| Crystal | Symmetry | Case | Functional | Result |
|---|---|---|---|---|
| gamma'-MoC | P6_3/mmc | 4 GPa | HISS | volume 10.0 Å³ per atom |
| BaPdAgIn | R3m | - | GGA-PBEsol | resistivity times mean free path, ρλ (mean over directions) 15.24 10⁻¹⁶ Ω m²; resistivity times mean free path, ρλ (in the basal plane) 11.92 10⁻¹⁶ Ω m²; resistivity times mean free path, ρλ (along c) 34.33 10⁻¹⁶ Ω m²; Poisson's ratio (Hill average) 0.314; longitudinal speed of sound in a polycrystal 3.207 km/s; transverse speed of sound in a polycrystal 1.671 km/s |
| ordered In0.4Al0.6P0.4Sb0.6 | R3m | 2 GPa | r²SCAN | change in volume -3.131 % |
| Mg4ZnS2Te3 | Imm2 | - | r2SCAN+D4 | mean electron effective mass 0.23 electron masses |
| ordered Cd0.5Hg0.5S | Pmn2_1 | - | r²SCAN | volume 25.7 Å³ per atom |
| In2PBi | R3m | - | GGA-PBEsol | volume 31.2 Å³ per atom |
| SrS4 | C2/c | - | GGA-PBEsol | lowest optical phonon at the zone centre (negative if imaginary) 43.68 cm⁻¹ |
| Hf2ZnCu | P4/mmm | - | r²SCAN | volume 17.2 Å³ per atom |
| Li2Al | Cmcm | cell parameters taken from Li2Ga | GGA-PBEsol | lowest optical phonon at the zone centre (negative if imaginary) 118.1 cm⁻¹ |
| SrCaO2 | I41/amd | - | SOGGA11 | hole mass (harmonic mean over directions) 0.947 m_e; shear modulus (Hill average) 52.67 GPa; Young's modulus (Hill average) 128.0 GPa; elastic constant C11 134.1 GPa; elastic constant C12 42.13 GPa |
| LiVSe3 | Cm | - | r2SCANh | calculated smallest direct gap 1.588 eV |
| VIr2Zn | P4/mmm | - | AM05 | density of states within about 0.2 eV of the Fermi level 0.749 states/eV per atom; mean Fermi velocity 5.054 10⁵ m/s |
| AuC2N3 | Cmcm | -1.2% isotropic strain within the (001) plane | GW (G0W0@PBE) | calculated band gap 3.80 eV |
| CdZrIrNi | F-43m | - | optB86b-vdW | density of states within about 0.2 eV of the Fermi level 0.642 states/eV per atom; mean Fermi velocity 4.355 10⁵ m/s |
| TiMoN | P4/nmm | - | GGA-PBEsol | lowest optical phonon at the zone centre (negative if imaginary) 136.4 cm⁻¹ |
| Y3RuZn2 | P4/mmm | - | optB88-vdW | formation energy -0.44 eV per atom |